C₈H₁₆Au₂N₈Pt [P1̄] was studied in r2SCAN+rVV10, where its ΔH_f equals -0.1 eV per atom. Ca2LaS3 [P-3m1] was studied in DFT (r2SCAN), where its ΔH_f equals -2.4 eV per atom. As measured, CuSeO4·5H2O (P-1) has a formation enthalpy of -1951 kJ/mol for CuSeO4(H2O)5 (triclinic). CuSeO₄·5H₂O [P1̄] was studied in r2SCAN+U+rVV10, where its ΔH_f equals -1.0 eV per atom. Within r2SCAN+U+rVV10, Cs₂MnICl₆ [I4/mmm] is found to have a ΔH_f of -1.5 eV per atom. Within DFT (r2SCAN), PdSbO4 [I41md] is found to have a ΔH_f of -1.1 eV per atom. LaNi₉In₂ [P4/mbm] was studied in DFT (r2SCAN), where its ΔH_f equals -0.2 eV per atom.